DFT results

1. sphalerite (ZnS): GLLB-SC computed Eg (direct) 3.455 eV [experiment: band gap = 3.7 eV (sphalerite, 0 K)]
2. FeWS3Se (space group P3m1): r2SCAN density of electronic states g(E) within roughly 0.2 eV on either side of the Fermi level 0.413 states/eV per atom, spin polarization near the Fermi level -65.57 %, largest local spin magnetic moment μ_spin 1.792 μ_B